formula; space group; case; functional; remark; result
AgHg2InS4; Cm; holes; r2SCAN+SOC; The undoped crystal's own electrons and holes change the coefficient by 10 μV/K or more up to 10¹⁹ per cm³ at 300 K, up to 10²⁰ at 600 K and up to 10²⁰ at 900 K, and the second set's often at heavier doping and lower temperature too. Those values, of which some even have their sign reversed, hang on the gap, and on giving electrons and holes the same relaxation time. r2SCAN usually makes a gap too narrow. HSE06 gives these bands a gap of 0.68 eV; "maximum S²σ/τ at room temperature 7.4 ×10¹⁰ W/(m K² s); maximum S²σ/τ at 600 K 18 ×10¹⁰ W/(m K² s); maximum S²σ/τ at 900 K 27 ×10¹⁰ W/(m K² s)"
tetragonal Zn₃BeSe₄; I4̄2m, #121; conduction electrons; r2SCAN+SOC; -; maximum power factor divided by relaxation time at 900 K with a Seebeck coefficient magnitude of at least 100 μV/K 7.9 ×10¹⁰ W/(m K² s)